First-principles data

PBEsol+SOC predicts that CaTaIr2Al (space group I-4m2) has a resistivity ρ at 300 K of 41.0 μΩ-cm.

DFT (PBEsol) predicts that luberoite (Pt5Se4) has a resistivity ρ at 300 K of 22.0 μΩ-cm.

DFT (r2SCAN) gives Sc2O (space group I41/amd) a resistivity ρ at 300 K of 53.0 μΩ-cm.

DFT (r2SCAN) predicts that YPd2In (space group Fm-3m) has a resistivity ρ at 300 K of 22.0 μΩ-cm.

DFT (r2SCAN) gives MgRhB (space group P6222) a resistivity ρ at 300 K of 130.0 μΩ-cm.

DFT (r2SCAN) gives Y2Au3GaAl4 (space group P-4m2) a resistivity ρ at 300 K of 18.0 μΩ-cm.

DFT (PBEsol) predicts that Co2NbGa (space group Fm-3m) has a resistivity ρ at 300 K of 41.0 μΩ-cm.

DFT (r2SCAN) predicts that Ti3TaAl2C2 (space group P3m1) has a resistivity ρ at 300 K of 20.0 μΩ-cm.